DFT results

We ran PBEsol+DMFT on Co2 Rh1 Sc3 (I4/mmm) (at 1.5 GPa) and found that its largest local d moment surviving at long times in the paramagnet is 0.248 Bohr magnetons, its largest equal-time local magnetic moment of any d shell is 1.434 Bohr magnetons and its quasiparticle mass enhancement factor m*/mb is 1.447.
When Cs1 Mo1 O6 Te1 (P312) is calculated with PBEsol+DMFT, the largest local d moment surviving at long times in the paramagnet is 0.389 Bohr magnetons, the largest equal-time local magnetic moment of any d shell is 1.596 Bohr magnetons and the quasiparticle mass enhancement factor m*/mb is 1.692.
When MnAlPb (P4/nmm) is calculated with PBEsol+DMFT, the largest local d moment surviving at long times in the paramagnet is 2.460 Bohr magnetons and the largest equal-time local magnetic moment of any d shell is 2.918 Bohr magnetons.
When Nb1 S6 Sn1 V1 (Cm) is calculated with PBEsol+DMFT, the largest local d moment surviving at long times in the paramagnet is 1.502 Bohr magnetons and the largest equal-time local magnetic moment of any d shell is 2.169 Bohr magnetons.
We ran PBEsol+DMFT on Co2 Mn2 Ni1 Pd1 Pt2 (C2/m) and found that its largest local d moment surviving at long times in the paramagnet is 3.822 Bohr magnetons and its largest equal-time local magnetic moment of any d shell is 3.938 Bohr magnetons.
We ran PBEsol+DMFT on Co5 Fe1 Ga2 (I4/mmm) (-1% uniaxial strain along [100]) and found that its largest local d moment surviving at long times in the paramagnet is 2.491 Bohr magnetons and its largest equal-time local magnetic moment of any d shell is 2.732 Bohr magnetons.
We ran PBEsol+DMFT on Ba1 Cr1 Cu1 F6 (C2) and found that its largest local d moment surviving at long times in the paramagnet is 2.932 Bohr magnetons and its largest equal-time local magnetic moment of any d shell is 3.001 Bohr magnetons.
We ran PBEsol+DMFT on MgMnAu4Zn2 (P4/mmm) and found that its largest local d moment surviving at long times in the paramagnet is 3.679 Bohr magnetons and its largest equal-time local magnetic moment of any d shell is 3.776 Bohr magnetons.